Calculated properties

r2SCAN molecular dynamics predicts that one impact of a neutral 5 eV Cl atom on bare amorphous InGaZnO4 (incident along the normal, aimed at a point 0.1 Å from the highest In atom, on a line that passes 1.69 Å from O at the top and 0.10 Å from In 1.2 Å below the top, slab at 0 K) (remark: not checked against measurements; one trajectory, not a mean; a learned potential made the glass) has a Cl kinetic energy after reflection of 0.07 eV, a ratio of outgoing to incoming kinetic energy for scattered chlorine of 1.3 %, an exit angle of the scattered Cl from the surface normal of 86 ° and a scattering angle θ of reflected chlorine (from the direction of incidence) of 94 °.